According to DFT-r2SCAN, intermetallic YTi₄Ru₅ (P4/mmm) has a colour CIELAB (L*) of 81, a colour CIELAB (a*) of 1, a colour CIELAB (b*) of -2 and a colour CIELAB (C*) of 2.

According to r²SCAN+rVV10, Br₄Cs₅H (I4/mmm) has a volume of 45.1 Å³/atom.

At the DFT-r2SCAN level, intermetallic NbIrAl (P6̄2m) shows a mean Bader charge (Nb) of 1.11 e, a mean Bader charge (Ir) of -2.78 e and a mean Bader charge (Al) of 1.67 e.

At the r²SCAN+U level, Mn₂HfWO₈ (manganese hafnium tungsten oxide) (Cmmm) shows a distance to the next valence band of its spin of 0.46 eV.

At the r²SCAN+rVV10 level, C18H20N4O4 (P1) shows a bulk modulus of 16 GPa.

According to DFT-r2SCAN, 99Ru Mössbauer spectroscopy of intermetallic HfRuAl (Cmcm) has an isomer shift against Ru metal (Ru) of 0.00 mm/s, a quadrupole coupling (Ru) of -0.26 mm/s, a field gradient Vzz (Ru) of -3.37 ×10²¹ V/m² and a field gradient's asymmetry (Ru) of 0.07.

At the DFT-r2SCAN level, intermetallic BaIn₆ (Cmcm) shows a states at the Fermi level of 0.23 per eV per atom.

According to DFT-r2SCAN, BaPd4Si4 (I4/m) has a resistivity times mean free path along worst axis of 87.3 ×10⁻¹⁶ Ω m².

At the DFT-r2SCAN level, CaZr(BO₃)₂ (calcium zirconium borate) (R3̄) shows a bulk modulus of 123 GPa.

At the r²SCAN+rVV10 level, Cs₂LaCuCl₆ (cesium lanthanum copper chloride) (Fm3̄m) shows a band centre from the valence band top (filled shells, Cu 3d) of -0.52 eV, an electrons per atom (filled shells, Cl 3p) of 5.5 and a band centre from the valence band top (filled shells, Cl 3p) of -3.92 eV.

According to DFT-r2SCAN, intermetallic Mn₄Pt₁₅Sn (P4/mmm) has a nearest neighbours (Mn–Pt) of 2.76 Å, a nearest neighbours (Pt–Pt) of 2.76 Å and a nearest neighbours (Pt–Sn) of 2.78 Å.

At the DFT-r2SCAN level, AcC₂LiN₄ (P2₁/m) shows an electron mass (along b) of 0.77 m_e, an electron mass (at 5° from the normal to the bc plane) of 1.6 m_e and an electron mass (at 5° from c) of 3.0 m_e.